DFT results

* RhIrTi2(001) surface in No. 63, 6.4 Å thick film: HSE06 work function 4.43 eV
* ordered Ba0.5Sr0.5Au2(100) surface in No. 71, 7.1 Å thick film: r2SCAN work function 3.20 eV
* Al5Pd4Mn(110) surface in No. 123, 4.3 Å thick film: r2SCAN work function 4.73 eV
* SnPd(11-20) surface in No. 194, 4.1 Å thick film: r2SCAN work function 4.70 eV
* δ-Ni2Al3(11-20) surface in No. 164, 8.0 Å thick film: HSE06 work function 4.76 eV
* Al6RhGe2(10-10) surface in No. 189, 17.5 Å thick film: r2SCAN work function 3.87 eV
* Ag2Cu2In in R-3m, (10-11) surface, 10.0 Å film: HSE06 work function 3.97 eV
* Ti6Bi2N in P-3m1, (0001) surface, 4.8 Å film: HSE06 work function 3.94 eV